In on Si's site next to Te on Si's site in diamond cubic Si in Fd-3m (charge 0, spin 1/2, about C3v symmetry, nucleus: Te with 3 Si at 2.60 to 2.61 Å and 1 In at 2.85 Å, part of the defect, 2.6 Å from the atom with the most spin) was studied in HSE06 hybrid DFT (remark: the cell is far too small for this state), where its net spin on the atom (in its Voronoi cell) equals 0.025 electrons, its net s spin on the atom (in its PAW sphere) equals 0.030 electrons, its net p spin on the atom (in its PAW sphere) equals -0.010 electrons and its net d spin on the atom (in its PAW sphere) equals 0.003 electrons. Within PBEsol on HSE06 geometries, F on O's site next to W on Hf's site in HfZrO4 in Pc (polar orthorhombic phase, Hf and Zr in alternate (001) planes, charge +1, spin 1, on the O site with 2 Hf and 1 Zr at a mean 2.11 Å, about C1 symmetry, nucleus: Hf with 7 O at 2.05 to 2.26 Å, 3.48 Å from the atom with the most spin) is found to have a net spin on the atom (in its Voronoi cell) of 0.007 electrons. Within DD-PBE0 on HSE06 geometries, a complex of O at an interstitial site and Sc incorporated on the Si sublattice in 4H-silicon carbide (4H polytype, charge +1, spin 1, on the quasi-cubic site of Si, about C1 symmetry, nucleus: Si with 4 C at 1.83 to 1.88 Å, 1.83 Å from the atom with the most spin, mean of 2 alike) (remark: the ground state is unsure) is found to have a net spin on the atom (in its Voronoi cell) of 0.007 electrons. Within DD-PBE0 on HSE06 geometries, Al on Hf's site next to Sc on Hf's site in monoclinic HfO2 in P21/c (charge -1, spin 1/2, about C1 symmetry, nucleus: Hf with 7 O at 2.03 to 2.28 Å, 3.68 Å from the atom with the most spin) (remark: this charge is never the stable one) is found to have a net spin on the atom (in its Voronoi cell) of 0.001 electrons. Within r²SCAN on HSE06 geometries, interstitial Ir in beta-Si3N4 in P63/m (charge +2, spin 1/2, about Ci symmetry, nucleus: Si with 4 N at 1.72 to 1.81 Å, 3.45 Å from the atom with the most spin, mean of 2 alike) is found to have a net spin on the atom (in its Voronoi cell) of 0.000 electrons. C on Ge's site next to a vacancy of Ge in diamond-cubic Ge in Fd-3m (at the measured lattice, charge -3, spin 1/2, about Cs symmetry, nucleus: Ge with 3 Ge at 2.50 to 2.51 Å, 4.12 Å from the atom with the most spin, mean of 2 alike) was studied in PBEsol on HSE06 geometries, where its net spin on the atom (in its Voronoi cell) equals 0.014 electrons. Tc incorporated on the Ti sublattice in rutile titanium dioxide (charge 0, spin 3/2, about D2h symmetry, nucleus: Ti with 6 O at 1.93 to 2.00 Å, 3.57 Å from the atom with the most spin, mean of 4 alike) was studied in PBEsol on HSE06 geometries, where its net spin on the atom (in its Voronoi cell) equals 0.026 electrons. Within DD-PBE0 on HSE06 geometries, a complex of an O vacancy and Nb incorporated on the Zr sublattice in monoclinic zirconium dioxide (charge +2, spin 1/2, on the O site with 3 Zr at a mean 2.09 Å, about C1 symmetry, nucleus: Zr with 7 O at 2.05 to 2.28 Å, 3.4 Å from the atom with the most spin) is found to have a net spin on the atom (in its Voronoi cell) of 0.006 electrons. Mn on Hf's site in HfSiO4 in I41/amd (charge 0, spin 3/2, about C2v symmetry, nucleus: Mn with 6 O at 1.91 to 2.11 Å, part of the defect and with the most spin) was studied in r²SCAN on HSE06 geometries, where its net spin on the atom (in its Voronoi cell) equals 2.972 electrons. Within r²SCAN on HSE06 geometries, a complex of O incorporated on the N sublattice and Mn incorporated on the Ga sublattice in α-gallium nitride (charge +1, spin 2, about Cs symmetry, nucleus: Mn with 3 N at 1.93 to 1.94 Å and 1 O at 2.15 Å, part of the defect and with the most spin) is found to have a net spin on the atom (in its Voronoi cell) of 3.773 electrons. Ca incorporated on the Sn sublattice in rutile tin dioxide (charge -1, spin 1/2, about Cs symmetry, nucleus: Sn with 6 O at 1.99 to 2.12 Å, 2.12 Å from the atom with the most spin) was studied in r²SCAN on HSE06 geometries, where its net spin on the atom (in its Voronoi cell) equals -0.007 electrons. A complex of an O vacancy and N incorporated on the O sublattice in C-type yttria (charge 0, spin 1/2, about C1 symmetry, nucleus: Y with 5 O at 2.22 to 2.30 Å, with the most spin) was studied in HSE06 hybrid DFT, where its net spin on the atom (in its Voronoi cell) equals 0.236 electrons, its net s spin on the atom (in its PAW sphere) equals 0.014 electrons, its net p spin on the atom (in its PAW sphere) equals 0.044 electrons, its net d spin on the atom (in its PAW sphere) equals 0.045 electrons and its net f spin on the atom (in its PAW sphere) equals 0.003 electrons. Within DD-PBE0 on HSE06 geometries, W at an interstitial site in zinc-blende Si0.5Ge0.5 (an ordered alloy, charge +1, spin 1/2, about C3v symmetry, nucleus: Si with 4 Ge at 2.39 to 2.41 Å, 4.6 Å from the atom with the most spin, mean of 6 alike) (remark: sensitive to the k-mesh) is found to have a net spin on the atom (in its Voronoi cell) of 0.003 electrons.